Computed values

[DFT (r2SCAN)] Nb3B4 (space group Immm) (remark: not checked against measurements): share of the Fermi surface area (open sheets) = 81 %, share of the Fermi surface area (closed electron pockets) = 20 %